| compound | symmetry | theory | result |
|---|---|---|---|
| KLaZnS3 | Pnma | r2SCAN + spin-orbit coupling | valence spin splitting 0.00 meV; valence spin splitting coefficient α 0.00 eV Å; conduction spin splitting 0.00 meV; conduction spin splitting coefficient α 0.00 eV Å |
| Ba2InBiSb | P21/m | r2SCAN+rVV10 | absorption of a small sphere in water (400 to 700 nm) 13 μm²/μm³; absorption of a small sphere in water (700 to 1350 nm) 5.8 μm²/μm³ |
| CaMg2Sb2 | P-3m1 | r2SCAN+rVV10 | electron density of states mass 1.1 m_e; effective density of conduction states at 300 K 2.9e+19 per cm³; distance to the next conduction band 1.10 eV; hole mass 0.33 m_e; hole density of states mass 0.41 m_e; effective density of valence states at 300 K 6.6e+18 per cm³ |
| Ni2B | C2/m | DFT (r2SCAN) | reflectance (450 nm) 53 %; reflectance (550 nm) 57 %; reflectance (633 nm) 60 %; reflectance (650 nm) 61 % |